First-principles data

HSE06-D3(BJ)//r²SCAN+rVV10 predicts that the reaction N-H* + MoF6 → N-MoF5* + HF on Si3N4 (amorphous, 4.3 F and 4.3 NH per nm² of surface) (surface cell area 1.16 nm²) (remark: r2SCAN+rVV10 missed its lab check on barriers; its edge-sharing tetrahedra may be unusually reactive; one patch of a glass that a learned potential made; the slab has a lower form) has an energy barrier with respect to the adsorbed state of 0.86 eV and a ΔE‡ relative to the separated reactants of 0.46 eV.